Calculations on Ba2PrNbO6 [P21/c, no. 14] with r2SCAN yield a formation energy per atom of -3.3 eV per atom.